HSE12s predicts that AlSe (R-3m) (remark: doubtful: it includes the strain energy of another functional's geometry) has a structural energy difference relative to the R3m form of 5.25 meV per atom.
MS1 predicts that NaLi2BiBr6 (R-3) has an E_f of -1.3 eV per atom.